Simulation summary

Calculations on PbTi2SnO6 in P4/mmm with r2SCAN (remark: doubtful) yield an effective mass of electrons of 0.72 m₀. With PBE, we obtain for tetragonal AlInLi2Se4 in I-4 an effective mass of electrons of 0.26 m₀. With PBE+U, we obtain for monoclinic MnCdSe2 in Pm an effective mass of electrons of 0.13 m₀. With RPBE, we obtain for tetragonal Mg3F2Br4 in I4/mmm (-1.2% biaxial strain in the (001) plane) an effective mass of electrons of 0.39 m₀. With r2SCAN+D3(BJ), we obtain for AlB7N8 in Fmm2 (remark: doubtful) an effective mass of electrons of 0.96 m₀. With PBEsol, we obtain for monoclinic SnGeSSe in Pm (+2% biaxial strain in the (001) plane) an effective mass of electrons of 0.37 m₀. Calculations on Bi3SbSeTe5 in Pm with PBE+D3(BJ) (remark: doubtful: the gap is so narrow that the bands may be inverted) yield an effective mass of electrons of 0.13 m₀. With mBJ, we obtain for kutnohorite MnCaC2O6 an effective mass of electrons of 2.12 m₀. With PBE+D3(BJ), we obtain for monoclinic ordered WSe1.75Te0.25 in Cm (+1.2% biaxial strain in the (100) plane) (remark: doubtful) an effective mass of electrons of 0.48 m₀. Calculations on orthorhombic Nb2O5 in Pmmn (+0.75% biaxial strain in the (010) plane) with LDA yield an effective mass of electrons of 0.56 m₀. In the lab, unstrained Nb2O5 (phase not stated) shows an electron mass of 3 m_e (density-of-states). Calculations on beta-Ge3N4 in P63/m (+2% biaxial strain in the (0001) plane) with PBE yield an effective mass of electrons of 0.20 m₀. Calculations on cubic SnK2Cl6 in Fm-3m (+1.2% uniaxial strain along [110]) with r2SCAN yield an effective mass of electrons of 0.41 m₀. Calculations on monoclinic Ca3PbO4 in C2/m with revTPSS yield an effective mass of electrons of 1.46 m₀. With PBE+D3(BJ), we obtain for monoclinic Ga3PAs2 in Cm (+1.2% uniaxial strain along [001]) an effective mass of electrons of 0.05 m₀. With PBE, we obtain for cubic ZrBaO3 in Pm-3m (+1.5% uniaxial strain along [001]) an effective mass of electrons of 0.50 m₀. With r2SCAN, we obtain for a freestanding sheet of WCu2S4 (+4% uniaxial strain in its plane, at right angles to a shortest lattice vector) (remark: doubtful) an effective mass of electrons of 1.27 m₀. With r2SCAN, we obtain for monoclinic Zn2GeSiN4 in Pc an effective mass of electrons of 0.27 m₀. Calculations on rhombohedral ordered InSe0.75S0.25 in R3m (at 4 GPa) with LDA yield an effective mass of electrons of 0.06 m₀. Calculations on trigonal GaIn3Se2S2 in P3m1 with PBE+D3(BJ) yield an effective mass of electrons of 0.11 m₀. With WC, we obtain for a freestanding sheet of Bi2S3 (+1% biaxial strain in its plane) an effective mass of electrons of 0.15 m₀. With mBJ, we obtain for monoclinic Zn5HgSe6 in Pm (+2% biaxial strain in the (001) plane, other dimensions held) an effective mass of electrons of 0.18 m₀. Calculations on RbAlO2 in Fd-3m (+3% biaxial strain in the (110) plane) with PBE yield an effective mass of electrons of 0.39 m₀. Calculations on orthorhombic SnTi2Ba3O9 in Cmmm (+2.4% uniaxial strain along [100]) with r2SCAN yield an effective mass of electrons of 2.09 m₀. With PBEsol, we obtain for orthorhombic Sn2Mg3CdO8 in Imm2 (+0.75% shear strain between [010] and [100]) an effective mass of electrons of 0.26 m₀. Calculations on kyanite (Al2SiO5) in P-1 (at 3 GPa) with PBEsol+D3 yield an effective mass of electrons of 0.41 m₀. Calculations on rhombohedral B6N5As in R32 (at 1.5 GPa) with LDA yield an effective mass of electrons of 0.68 m₀. Calculations on trigonal Ge2Sb2S5 in P-3m1 with LDA yield an effective mass of electrons of 0.20 m₀. Calculations on tetragonal GaNaTe2 in I-42d (on the lattice of AgGaTe2) with PBEsol+D3 yield an effective mass of electrons of 0.24 m₀. Calculations on tetragonal ordered Sn0.1Si0.4Ge0.5 in I-4 (+0.8% uniaxial strain along [001]) with PBEsol yield an effective mass of electrons of 0.26 m₀. Calculations on monoclinic Sn4SSe2Te in Pm with rev-vdW-DF2 yield an effective mass of electrons of 0.25 m₀. With PBE, we obtain for orthorhombic Zn2MgO3 in Cmc21 (-2% biaxial strain in the (010) plane) an effective mass of electrons of 0.24 m₀. Calculations on cubic BiAgKCsBr6 in F-43m (+2.25% biaxial strain in the (110) plane) with PBEsol yield an effective mass of electrons of 0.28 m₀.